DFT results

- AlCu3 (Pmmn), randomly placed Al vacancies, 25% of Al sites, equivalent to 6.2 per 100 total lattice sites: LDA on PBEsol geometries DOS at E_F 0.31 states/(eV atom)
- CoSi (P213), randomly placed C atoms on Si sites, 3.1 per 100 lattice sites, or 6% of the Si sites: r2SCAN on PBEsol geometries DOS at E_F 0.20 states/(eV atom)
- Si2Ti (Fddd), randomly placed Si vacancies, 18% of Si sites, equivalent to 11.9 per 100 total lattice sites: LDA on PBEsol geometries (remark: the lattice partly rebuilt itself on relaxing; a cell changed shape, which a film might not allow; not fully relaxed) DOS at E_F 0.55 states/(eV atom)
- Ir (Fm-3m), free-standing 0.68 nm thick (110) film, 5 atomic layers: PBEsol + non-self-consistent spin-orbit coupling on rescaled r2SCAN geometries (remark: functionals differ widely on its moments) DOS at E_F 1.71 states/(eV atom)
- non-crystalline V3Si, from a melt-quench simulation: r2SCAN on PBEsol geometries (remark: a learned potential made the glass) DOS at E_F 0.79 states/(eV atom), energy above the Pm-3n crystal 0.253 eV/atom
- Nb (Im-3m), free-standing 1.34 nm diameter [110] nanowire, periodic cell containing 36 atoms: r²SCAN (remark: magnetic here, unlike the bulk, perhaps spuriously; functionals differ widely on its moments) DOS at E_F 0.877 states/(eV atom)
- Rh (Fm-3m), free-standing 0.67 nm thick (110) film, 5 atomic layers thick, top surface covered by an ordered oxygen overlayer at 9.8 atoms nm⁻²: RPBE on rescaled r2SCAN geometries (remark: functionals differ widely on its moments) DOS at E_F per conductor atom 2.00 states/(eV atom)
- Mo (Im-3m), free-standing 1.26 nm diameter [100] nanowire, periodic cell containing 25 atoms: PBEsol + non-self-consistent spin-orbit coupling on rescaled r2SCAN geometries DOS at E_F 1.08 states/(eV atom)
- MoSi2 (I4/mmm), free-standing 0.47 nm diameter [110] nanowire, Mo2Si4 per period, 6 atoms in total: PBEsol + non-self-consistent spin-orbit coupling on rescaled r2SCAN geometries (remark: partly reconstructed from the ideal cut; functionals differ widely on its moments; its moments gain little, and may vanish with more k-points) DOS at E_F 0.584 states/(eV atom)
- non-crystalline Ir35Al65, from a melt-quench simulation: LDA on PBEsol geometries (remark: a learned potential made the glass) DOS at E_F 0.32 states/(eV atom)
- CW (P-6m2), randomly placed Cl atoms on C sites, 6% of C sites, equivalent to 2.9 per 100 total lattice sites: r2SCAN on PBEsol geometries DOS at E_F 0.13 states/(eV atom)
- AlRh (Pm-3m), free-standing 1.52 nm diameter [110] nanowire, Al29Rh29 per period, 58 atoms in total: r²SCAN (remark: magnetic here, unlike the bulk, perhaps spuriously; its moments gain little, and may vanish with more k-points) DOS at E_F 0.235 states/(eV atom)
- AlIr (Pm-3m), free-standing 0.78 nm thick (111) film, 9 atomic layers, symmetric Al termination: PBEsol on rescaled r2SCAN geometries DOS at E_F 0.389 states/(eV atom)
- NiSi (Pnma), randomly placed interstitial N atoms, defect-to-lattice-site ratio 3.1:100: GGA-PBEsol (remark: a cell changed shape, which a film might not allow) DOS at E_F 0.29 states/(eV atom)
- Al3Zr (I4/mmm), randomly placed interstitial O atoms, D0₂₃-type, 2.9 for every 100 host lattice sites: GGA-PBEsol DOS at E_F 0.29 states/(eV atom)
- Ru (P6_3/mmc), randomly placed Si atoms on Ru sites, defect-to-lattice-site ratio 6.2:100: GGA-PBEsol DOS at E_F 0.80 states/(eV atom)
- CoSi2 (Fm-3m), free-standing 0.38 nm thick (110) film, 2 atomic layers: r²SCAN DOS at E_F 0.548 states/(eV atom)
- Al3Ru2 (I4/mmm), randomly placed Al vacancies, 5% of Al sites, equivalent to 3.0 per 100 total lattice sites: r2SCAN on PBEsol geometries DOS at E_F 0.36 states/(eV atom)
- AlRu (Pm-3m), randomly placed Ru atoms on Al sites, 24% of Al sites, equivalent to 11.8 per 100 total lattice sites: LDA on PBEsol geometries (remark: run without spin, though such a defect may be magnetic) DOS at E_F 0.81 states/(eV atom)
- NZr (Fm-3m), randomly placed N vacancies, 24% of N sites, equivalent to 12.0 per 100 total lattice sites: GGA-PBEsol DOS at E_F 0.41 states/(eV atom)
- NiSi2 (Fm-3m), free-standing 1.26 nm thick (100) film, 9 atomic layers, symmetric Si termination: r²SCAN DOS at E_F 0.332 states/(eV atom)
- TiN (Fm-3m), free-standing 1.06 nm thick (100) film, 5 atomic layers: r²SCAN DOS at E_F 0.416 states/(eV atom)
- Cu (Fm-3m), free-standing 1.39 nm thick (110) film, thickness of 11 atomic planes: RPBE on rescaled r2SCAN geometries DOS at E_F 0.291 states/(eV atom)
- AlNi (Pm-3m), randomly placed interstitial H atoms, defect-to-lattice-site ratio 2.8:100: r2SCAN on PBEsol geometries DOS at E_F 0.35 states/(eV atom)
- TiSi (Pnma), randomly placed Ti atoms on Si sites, 6.2 per 100 lattice sites, or 12% of the Si sites: GGA-PBEsol (remark: run without spin, though such a defect may be magnetic) DOS at E_F 0.63 states/(eV atom)
- Al2Cu (I4/mcm), free-standing 0.43 nm diameter [100] nanowire, Al4Cu2 per period, 6 atoms in total: r²SCAN (remark: partly reconstructed from the ideal cut) DOS at E_F 0.283 states/(eV atom)
- Ag (Fm-3m), free-standing 1.32 nm diameter [110] nanowire, 23 atoms per repeat: RPBE on rescaled r2SCAN geometries DOS at E_F 0.294 states/(eV atom)
- Ta (Im-3m), randomly placed interstitial O atoms, 12.0 per 100 lattice sites: LDA on PBEsol geometries DOS at E_F 0.82 states/(eV atom)
- Mo2N (I4_1/amd), randomly placed Cl atoms on N sites, 9% of N sites, equivalent to 3.1 per 100 total lattice sites: GGA-PBEsol (remark: the perfect host distorts too; even the perfect host changes shape in PBEsol, so it may not keep this structure; not fully relaxed) DOS at E_F 0.61 states/(eV atom)
- Si2W (I4/mmm), free-standing 1.36 nm thick (110) film, thickness of 6 atomic planes: PBEsol on rescaled r2SCAN geometries DOS at E_F 0.549 states/(eV atom)
- Co (P6_3/mmc), free-standing 0.99 nm thick (0001) film, thickness of 5 atomic planes: r2SCAN on rescaled PBEsol geometries (remark: a lower magnetic state may have been missed) DOS at E_F 0.861 states/(eV atom)
- AsNb (I4_1md), free-standing 0.8 nm diameter [110] nanowire, Nb7As7 per period, 14 atoms in total: r²SCAN (remark: partly reconstructed from the ideal cut; another spin state competes) DOS at E_F 0.445 states/(eV atom)